DFT results

With DFT (r2SCAN), we obtain for Ag2HgSiS3Te [Cm] (+1% biaxial strain in the (010) plane) a cell volume per atom of 24.5 Å^3/atom. Calculations on tetragonal Os-Ni compound Os₄Ni₅ [I4/mmm, No. 139] with DFT (PBEsol) (remark: without LO-TO splitting) yield a highest phonon wavenumber at q = 0 (without LO–TO splitting) of 259 cm^-1. With rev-vdW-DF2, we obtain for rhombohedral Sn₂SBr₂ [R3̄m, No. 166] (remark: without LO-TO splitting) a highest phonon wavenumber at q = 0 (without LO–TO splitting) of 206 cm^-1. With PET-OMAD-S (machine-learned potential), we obtain for tetragonal PdBaSiGe₂ [I4mm, No. 107] (under biaxial strain of +1.5% in the (001) plane) a cell volume per atom of 20.8 Å^3/atom.